At the DFT-r2SCAN level, YbRu₂Si₂ [#139] shows a magnitude of the spin contribution to the ytterbium magnetic moment in the presence of SOC of 0.24 μ_B.

At the DFT-r2SCAN level, Sc₂SiSe [#166] shows a scandium electric field gradient (V_zz) of 0.16 ×10²¹ V/m², a Sc-site field-gradient asymmetry parameter of 0.00, a modulus of the scandium nuclear quadrupole coupling e²Qq/h of 0.855 MHz, a highest ν_NQR(Sc) of 0.183 MHz, a silicon electric field gradient (V_zz) of -0.87 ×10²¹ V/m² and a Si-site field-gradient asymmetry parameter of 0.00.

According to DFT-r2SCAN, Au₂AgGa [#123] has a mean atoms-in-molecules (AIM) charge on Au of -0.46 e, a mean atoms-in-molecules (AIM) charge on Ag of 0.21 e and a mean atoms-in-molecules (AIM) charge on Ga of 0.71 e.

At the r2SCAN shifted to the HSE06 gap level, TlAlSiO4 [Pnma] shows a photon energy hν at the 1 per micron onset of direct absorption of 5.41 eV, a calculated optical absorption onset relative to E_g of 0.59 eV, a photon energy hν at the 10 per micron onset of direct absorption of 5.90 eV, a direct optical absorption coefficient α at λ = 589 nm of 0.00 per μm and an ideal PCE at 0.5 μm absorber thickness (direct transitions only) of 0.0 %.